DFT results

| Formula | Space group | System | Method | V/N [Å^3/atom] |
|---|---|---|---|---|
| SnGeSi8 | Imm2 | -1% uniaxial strain along [001] | GFN1-xTB (tight binding) | 23.0 |